With PBEsol, we obtain for tungsten ruthenium oxide (WRu₃O₈) (C2/m) (-4.5% (010) biaxial strain) a distance from oxygen to the furthest atom in its first coordination sphere of 2.043 Å and a (010) out-of-plane strain of 8.343 %.